DFT results

rSCAN predicts that hcp Mg (P63/mmc) has a calculated band-gap energy of 0.00 eV. In the lab, Mg (P63/mmc) shows a band gap of 0 eV (hex, a metal, no gap). HSE06@PBE gives KSrI3 (Pm-3m) (pressure: 1.5 GPa) a calculated band-gap energy of 4.06 eV.